Computed values

Within PBEsol, antisite disorder in MoSi2 (I4/mmm) (long-range order parameter 0.90, where 1 is ordered and 0 random, begun with parallel moments) (remark: relaxed without spin) is found to have a typical distance from Mo to the nearest Mo of 3.15 Å, a typical distance from Mo to the nearest Si of 2.57 Å and a typical distance from Si to the nearest Si of 2.58 Å.